{"formula": "tetragonal double perovskite Sr2GaSbO6", "case": "(100) face, terminated by 2 O, with Sr2GaSbO2 beneath", "xc": "r2SCAN meta-GGA", "Δz of surface O (positive away from the slab center) [Å]": -0.09}
{"formula": "Cs3NpO4(OH)2·3H2O", "sg": "C2/c", "case": "(11-1) face, H-terminated, with 2 Cs, CsO2, O, OH, 2 H, O3H, H, H and O2H beneath", "xc": "r2SCAN meta-GGA", "Δz of surface H (positive away from the slab center) [Å]": 0.02}
{"formula": "Co1 O5 Sn2", "sg": "Cmcm", "case": "(100) face, terminated by half a layer of Co1 O5 Sn2, with Co1 O5 Sn2 beneath", "xc": "r2SCAN+U", "Δz of surface Co (positive away from the slab center) [Å]": -0.09, "Δz of surface Sn (positive away from the slab center) [Å]": -0.05}
{"formula": "GaAlO2", "sg": "R-3m", "case": "(0001) surface, ending in half a plane of Ga over O", "xc": "r2SCAN meta-GGA", "Δz of surface Ga (positive away from the slab center) [Å]": -0.38}
{"formula": "Al2 Ho3", "sg": "P4_2/mnm", "case": "(101) face, Ho-terminated, with Al beneath", "xc": "r2SCAN meta-GGA", "Δz of surface Ho (positive away from the slab center) [Å]": -0.10}
{"formula": "Hf2 In1 Pt2 Sb1", "sg": "I-42d", "case": "(101) face, terminated by half a layer of Pt, with HfSb beneath", "xc": "r2SCAN meta-GGA", "Δz of surface Pt (positive away from the slab center) [Å]": -0.27}
{"formula": "Pt1 Sr1 Zn1", "sg": "Pnma", "case": "(001) face, Sr-terminated, with Pt beneath", "xc": "r2SCAN meta-GGA", "Δz of surface Sr (positive away from the slab center) [Å]": 0.10}
{"formula": "tetragonal yttrium oxyfluoride", "case": "(001) face, terminated by half a layer of F, with Y beneath", "xc": "r2SCAN meta-GGA", "Δz of surface F (positive away from the slab center) [Å]": -0.25}